TaW₂B₆ (R3̄m) by PET-OMAD-S (machine-learned potential) (remark: doubtful: the cell and its end members may not have kept one structure) => enthalpy of mixing ΔH_mix from the P6/mmm end members TaB₂ and WB₂ -1.249 meV per atom
Ta₂WB₆ (R3̄m) by PBEsol (remark: doubtful: the cell and its end members may not have kept one structure) => enthalpy of mixing ΔH_mix from the P6/mmm end members TaB₂ and WB₂ 6.472 meV per atom